Computed values

| Formula | Symmetry | System | Theory | Calculated band-gap energy [eV] |
|---|---|---|---|---|
| InGaAlAs₃ (112̄0) surface | P3m1, no. 156 | 4.1 Å slab | HSE | 2.4 |
| BaCaTi₂O₆ | P4mm, no. 99 | - | HSE | 3.2 |